1. SiH₂ precursor or reactant on an unpassivated cubic TaN (100) surface, distorted, coverage 0.65 per nm², intact: RPBE (remark: the thin slab distorts; the surface is metastable, as it has a lower form; a bond of the surface opens) shortest bond from adsorbate Si to surface N 1.70 Å